DFT results

When the (001) surface of KTcO3 (P21/m) (13.0 Å film) is calculated with HISS, the calculated lowest direct bandgap is 3.535 eV.